Simulation summary

## tetragonal tungsten silicide (WSi2) (I4/mmm), freestanding 4.09-nm-thick (110)-oriented thin film, at 300 K, for charge transport in the [1-10] direction in a slab of 18 atomic planes
RPBE on rescaled r2SCAN geometries results
remark: not checked against measurements
ballistic conductance per width (Fermi level shifted by -0.2 eV): 12.4 G₀/nm
ballistic conductance per width (Fermi level shifted by -0.1 eV): 10.7 G₀/nm
ballistic conductance per width (Fermi level shifted by +0.1 eV): 12.9 G₀/nm
ballistic conductance per width (Fermi level shifted by +0.2 eV): 12.2 G₀/nm

## the aqueous equilibrium [Cd(C2H8N2)(H2O)4]²⁺ + C2H8N2 ⇌ [Cd(C2H8N2)2(H2O)2]²⁺ + 2 H2O, ligand, in any protonation state: ethylenediamine
ωB97M-V/SMD//B3LYP-D4 with 12 explicit outer waters results
remark: this method missed its lab check; the method's mean absolute error on like measurements is 2.5 log units; a structure keeps a stray imaginary mode
log10 of the binding constant at 25 °C: 7.3
standard Gibbs energy of reaction at 25 °C: -41.7 kJ/mol

## β-Si3N4 (P63/m), Hf on Si's site next to O on N's site, charge 0, spin 1/2, on the N site with 3 Si at a mean 1.73 Å, about Cs symmetry, nucleus: O with 2 Si at 1.70 Å and 1 Hf at 2.08 Å, part of the defect, 2.08 Å from the atom with the most spin
PBEsol on HSE06 geometries results
remark: this charge is never the stable one
isotropic ¹⁷O hyperfine coupling a: 2.13 MHz
axial ¹⁷O hyperfine coupling b (A∥ = a + 2b): -2.21 MHz
quadrupole coupling eQVzz/h of ¹⁷O: -4.72 MHz
net spin on the atom (in its Voronoi cell): 0.034 electrons

## (Sr, Ti) co-doped layered hexagonal AlN with 25% Sr and 25% Ti on the cation sites, layers held flat, fully relaxed, single Al24Sr12Ti12N48 SQS
HSE06 on r2SCAN+rVV10 geometries results
remark: this method missed its lab check
computed band gap (counting any defect levels): 1.62 eV